First-principles data

We ran HSE06 on germanium monoselenide (GeSe) (space group Imm2, orthorhombic) and found that its calculated VBM–CBM gap is 0.99 eV. Experimentally, GeSe (orthorhombic) has a band gap of 1.2 eV (approximate value). We ran r2SCAN on CuLi₂SbS₄ (space group I-42m, tetragonal) and found that its shortest Cu–S bond length is 2.32 Å, its shortest Sb–S bond length is 2.38 Å and its shortest Li–S bond length is 2.41 Å. When Ir₄MgY₂Si₃ (space group P-4m2, tetragonal) is calculated with r2SCAN, the Re(ε) at 633 nm is 5.3 and the imaginary part of the dielectric function at 633 nm is 17. When AgBa₂GeSi₂ (space group Fmmm, orthorhombic) is calculated with r2SCAN, the solar absorptance at zero transmittance is 58 %, the visible light transmittance of a 10 nm film is 30 %, the width of the photon-energy range with hyperbolic dispersion is 0.00 eV and the average interband contribution to Im(ε) in the 800–2500 nm range is 14. We ran r2SCAN on Ag₃Pd₁₂Fe (space group P4/mmm, tetragonal) and found that its mean Bader effective charge Q_B of Fe is 0.88 e, its mean Bader effective charge Q_B of Pd is -0.11 e and its mean Bader effective charge Q_B of Ag is 0.16 e. We ran HSE06 on Pu₃Na₅O₁₂ (space group P-62m, hexagonal) and found that its calculated single-spin-channel band gap is 3.64 eV. When Rb2GeOSe2 (space group P-1) is calculated with r2SCAN+rVV10, the energy separation between the two highest valence bands is 0.05 eV. When santite (KB₅O₆(OH)₄·2H₂O) is calculated with r2SCAN+rVV10 shifted to the HSE06 gap, the direct optical absorption onset E_onset at 1 μm⁻¹ is 8.24 eV, the calculated absorption edge offset above E_g is 0.67 eV, the direct optical absorption onset E_onset at 10 μm⁻¹ is 9.43 eV, the linear absorption coefficient (direct transitions, 589 nm) is 0.00 per μm and the theoretical maximum power conversion efficiency of a 0.5 μm thick solar cell from direct absorption is 0.0 %. We ran r2SCAN on Y2Pt3GaSi4 (space group P-4m2) and found that its resistivity × MFP, worst axis is 41.9 ×10⁻¹⁶ Ω m². When LuCo4B4 (space group P42/nmc) is calculated with r2SCAN, the electric field gradient (EFG) V_zz at lutetium nuclei is -10.2 ×10²¹ V/m², the lutetium electric field gradient (EFG) asymmetry parameter is 0.00, the magnitude of e²qQ/h at the Lu site is 865 MHz, the highest Lu NQR frequency is 185 MHz, the electric field gradient (EFG) V_zz at cobalt nuclei is -1.90 ×10²¹ V/m² and the cobalt electric field gradient (EFG) asymmetry parameter is 0.29. We ran r2SCAN+rVV10 on C₁₃H₁₁CoNO₆ (space group P-1, triclinic) and found that its convex hull distance ΔE_hull is 163 meV per atom, its cohesion energy is 5.22 eV/atom and its calculated density is 1.88 g/cm³. We ran r2SCAN on Nb₃RhTe₆ (space group P6₃22, hexagonal) and found that its reflectivity at 450 nm is 44 %, its reflectivity at 550 nm is 40 %, its reflectivity at 633 nm is 41 % and its reflectivity at 650 nm is 42 %. When LiInNpCl6 (space group P-31c) is calculated with r2SCAN+U, the formation energy per atom is -1.85 eV/atom. When NiFeBaAs₂ (space group I-4m2, tetragonal) is calculated with r2SCAN, the magnitude of e²qQ/h at the As site is 24.0 MHz and the highest As NQR frequency is 12.1 MHz. When OsCrCaP₂ (space group I-4m2, tetragonal) is calculated with r2SCAN, the Cr-projected spin moment magnitude from a calculation with spin-orbit coupling is 2.48 Bohr magnetons and the total spin magnetization with SOC is 2.69 μB per formula unit. When ZrCr₂Te₄ (space group C2/m, monoclinic) is calculated with r2SCAN+rVV10, the modulus of rigidity is 32.6 GPa, the modulus of elasticity in tension is 81.8 GPa, the lateral contraction ratio ν is 0.25, the calculated density is 6.37 g/cm³, the bulk modulus of elasticity is 55.4 GPa and the universal anisotropy index A^U is 0.23. We ran r2SCAN on Ca2Co3Ir2B4 (space group Fmmm) and found that its compression modulus is 172 GPa. We ran r2SCAN on Yb3H8 (space group P-31m) and found that its shortest Yb–H bond length is 2.05 Å and its closest H–H contact distance is 2.18 Å. We ran r2SCAN+rVV10 on Sr₃Ba₂Sb₃ (space group P6₃/mcm, hexagonal) and found that its total spin magnetization with SOC is 0.87 μB per formula unit. When Zr₂MgRb₂Se₆ (space group C2/m, monoclinic) is calculated with r2SCAN+rVV10, the mean Bader effective charge Q_B of Rb is 0.81 e, the mean Bader effective charge Q_B of Mg is 1.69 e, the mean Bader effective charge Q_B of Zr is 2.09 e and the mean Bader effective charge Q_B of Se is -1.25 e. We ran r2SCAN on YSc2Al2 (space group Cmcm) and found that its average Bader volume of Y is 18.1 Å³, its average Bader volume of Sc is 15.3 Å³ and its average Bader volume of Al is 29.6 Å³. We ran r2SCAN on AgPd₅Y₃ (space group P6₃/mcm, hexagonal) and found that its shortest Y–Pd bond length is 2.80 Å, its closest Ag–Ag contact distance is 2.84 Å and its closest Pd–Pd contact distance is 2.84 Å. When BiRu₂La₅ (space group I4/mcm, tetragonal) is calculated with r2SCAN, the mean Bader effective charge Q_B of La is 1.03 e, the mean Bader effective charge Q_B of Ru is -1.71 e and the mean Bader effective charge Q_B of Bi is -1.70 e. We ran r2SCAN on Al₉Ca₂Sr (space group R-3m, rhombohedral) and found that its formation energy per atom is -0.27 eV/atom.